DFT results

Task: estimate the harmonic transition-state theory on RPBE//rev-vdW-DF2 result for the reaction Ni(Me-amd)* → Ni(CH3NC(CH3)NCH2)* + H* on Al-terminated NiAl(100) (Me-amd: N,N'-dimethylacetamidinate) (remark: the barrier may be too low, as DFT didn't follow the whole path).
Answer: log10 of the forward rate constant in s⁻¹ (200 °C) 7.2, log10 of the forward rate constant in s⁻¹ (300 °C) 8.3, log10 of the forward rate constant in s⁻¹ (400 °C) 9.0 and log10 of the backward rate constant in s⁻¹ (300 °C, per site at unit coverages) 3.9

Q: What does DFT-r2SCAN give for a Hf dopant on a Mo site in molybdenum disilicide (space group I4/mmm) (remark: not checked against measurements; may not be converged with the cell's size)?
A: The solution energy (against bulk Hf and bulk Mo) is 1.26 eV.

Q: What does LAK with a full core hole on r2SCAN geometries give for an O atom (neighbours Zn at 1.97 Å (which has 4 O), Zn at 2.05 Å (6 O), In at 2.08 Å (6 O), In at 2.09 Å (5 O)) in non-crystalline In–Ga–Zn oxide with [In]:[Ga]:[Zn] = 2:3:1 (defect-free, quenched sample 1, 1 eV broadening, energy scale calibrated to ZnO's measured peak) (remark: not checked against measurements; a learned potential made the glass)?
A: The peak cross-section of the O K-edge absorption (1st of 3 peaks) is 1.05 Mb, the peak cross-section of the O K-edge absorption (2nd of 3 peaks) is 0.87 Mb and the peak cross-section of the O K-edge absorption (3rd of 3 peaks) is 0.34 Mb.

Task: estimate the HISS result for V_In close to the interface of HfO2 and In-terminated InAs(001) (0.2 Å into the InAs from interface 2, the lower cation-terminated (001) face of InAs against HfO2, at a site bonded to 2 As + 3 O) (remark: one site in one model; one charge is only metastable; includes a wider rearrangement of the stack; the defect moves or rebonds away from this site; not converged with the cell's size; the same calculation in HSE06 missed its lab check).
Answer: transition level above valence band of InAs (+1/-1) 0.74 eV and transition level above valence band of InAs (-2/-3) 0.86 eV

Task: estimate the HSE06 on r2SCAN geometries result for an O atom (bonded to 3 In at 2.12 to 2.20 Å) in non-crystalline In–Ga–Zn oxide with [In]:[Ga]:[Zn] = 2:1:1 (defect-free, quenched sample 8) (remark: such values missed their lab check; a learned potential made the glass).
Answer: quadrupole coupling C_Q of ¹⁷O 5.07 MHz

Task: estimate the r2SCAN on r2SCAN+rVV10 geometries result for a C atom (in C9H15Pt; bonded to H, 2 C and Pt, and to Pt of the surface; one of 2 alike) of the adsorbed product of the step Pt(MeCp)Me3 → C9H15Pt* + H* (Pt(MeCp)Me3 dissociates at a C-H bond of the ring's methyl) on Pt(111) (clean surface) (coverage 0.94 per nm²) (remark: the program warned about the relaxation's electronic state; the product may have lower forms).
Answer: Bader charge of C (ground state) -0.12 e, Bader charge of C (with the core hole, counting its charge) -1.18 e and adsorbate's gain of Bader electrons with the core hole (which overstates the charge transfer) 0.77

Task: estimate the dielectric-dependent r2SCAN hybrid on r2SCAN geometries result for Na interstitial at the Te-core 30° Shockley partial dislocation in zinc telluride (space group F-43m) (Burgers vector 1/6⟨112⟩, line along ⟨110⟩, glide plane (111), lowest core structure found, one defect per 17.3 Å of line) (remark: the same calculation in r2SCAN missed its lab check in Si; includes the potential of a charged line, which depends on the cell).
Answer: binding energy to the dislocation (positive if they attract, charge +1) 0.97 eV

Q: What does ωB97M-V/SMD//B3LYP-D4 give for the third transition state for neutral hydrolysis of the Ge-O bond of Ge(OH)3-OGe(OH)3, a cluster model of GeO2, in pure water (2 further explicit waters, in pure water, associative path; at this point: Ge-O breaks and 2 H transfers)?
A: The Ge-O Wiberg bond order (bond to the leaving group) is 0.50, the intrinsic atomic orbital charge on the central Ge is 1.72 e and the intrinsic atomic orbital charge on the leaving O is -0.94 e.

Task: estimate the optB88-vdW//rev-vdW-DF2 result for ligand release Al(N(CH3)2)(C2H5)2* → Al(C2H5)2* + N(CH3)2* on the Al-terminated D023 ZrAl3(110) slab (remark: the same calculation in rev-vdW-DF2 missed its lab check; a stray imaginary mode, so a lower structure may lie near; a reactant or product has no intact minimum; further bonds break past the saddle).
Answer: activation barrier from the adsorbed reactant 0.62 eV and energy of the transition state relative to the gas-phase reactant -1.51 eV

Q: What does DFT-r2SCAN give for an O atom (bonded to 2 In and 2 Zn; 3.02 Å from the defect) at interstitial H (charge +1; as a hydroxyl; nearest metals Zn at 2.4 Å, Zn at 2.5 Å, In at 2.6 Å, Zn at 2.6 Å and Zn at 3.0 Å) in amorphous ternary oxide containing indium and zinc in a mole ratio of 2 to 1 (remark: not checked against measurements; a learned potential made the glass; without the cell's charged background, about 0.2 eV higher per unit of positive charge; with the core hole its sign may differ)?
A: The initial-state O 1s binding-energy shift (relative to its element's mean in the defect-free film) is 0.27 eV and the initial-state O 1s binding-energy shift (relative to the same atom without the defect) is -0.03 eV.

Task: estimate the LAK on r2SCAN geometries result for an O atom (bonded to 2 In, 1 Ga and 1 Zn; 2.98 Å from the defect) at an O vacancy holding two H (charge 0; as one H on metal and a hydroxyl; the missing O was bonded to 3 In; nearest metals In at 2.0 Å, In at 2.2 Å, In at 2.3 Å, Zn at 3.0 Å and In at 3.2 Å) in amorphous InGaZnO4 (remark: such values missed their lab check; a learned potential made the glass; includes a lasting rearrangement of the glass).
Answer: quadrupole coupling C_Q of ¹⁷O -1.53 MHz

Task: estimate the r2SCAN on r2SCAN+rVV10 geometries result for a free-standing (001) slab of polar orthorhombic (Pca21) Hf0.5Zr0.5O2 with 6 cation layers (polar axis c, Hf and Zr in alternate planes, 1×2 cell, with 1 × (F⁻ added on the positive face and O replaced by F on the negative face) per 53 Å² cell) (remark: not checked against measurements; includes the effect of the field from its faces' net charge; rough, as the bare film leaves this phase).
Answer: energy change from the bare film (per pair of charges put on the faces, taking up HF and giving off H2O, negative if favorable) -0.347 eV

Q: What does LAK on r2SCAN geometries give for an O atom (bonded to 3 In and 1 Ga; 3.32 Å from the defect) at interstitial H (charge +1; as a hydroxyl; nearest metals In at 2.7 Å, In at 2.7 Å, In at 2.8 Å, Ga at 3.1 Å and In at 3.5 Å) in amorphous ternary oxide containing indium and gallium in a mole ratio of 3 to 1 (remark: such values missed their lab check; a learned potential made the glass)?
A: The quadrupole coupling C_Q of ¹⁷O is 2.62 MHz.

Task: estimate the DFT-r2SCAN result for an unsaturated bond on a Si atom bonded to three other Si atoms, close to the interface of HfO2 on Si(001) (0.7 Å into the Si from interface 2, the lower (001) face of Si against HfO2, total charge -1, reaction: Si-H → bare Si + H in a nearby bond) (remark: one path at one site in one model; the same calculation in HSE06 missed its lab check).
Answer: energy of the transition state relative to the neutral passivated site alone and an electron at the conduction edge of Si 1.86 eV

Task: estimate the DD-PBE0 on HSE06 geometries result for a Ti dopant on a Hf site neighboring a Lu dopant on a Hf site in monoclinic hafnium dioxide (space group P21/c) (charge +1, spin 1, about C1 symmetry, nucleus: O with 1 Ti at 2.08 Å and 2 Hf at 2.23 to 2.27 Å, with the most spin).
Answer: isotropic ¹⁷O hyperfine coupling a -22.9 MHz, axial ¹⁷O hyperfine coupling b (A∥ = a + 2b) -60.3 MHz, quadrupole coupling eQVzz/h of ¹⁷O -13.5 MHz and net spin on the atom (in its Voronoi cell) 0.811 electrons

Q: What does HSE06//r2SCAN+rVV10 give for the reaction Cl(g) → Cl(surface) on Cl-covered Si(111) at 2.6 Cl atoms/nm², starting from the clean (2×2) reconstruction with adatoms and rest atoms (1.53 nm² cell) (remark: r2SCAN+rVV10 missed its lab check on metals; a rebuilt layer, which a real surface needn't reach)?
A: The mean reaction energy (from zero up to this coverage) is -4.09 eV.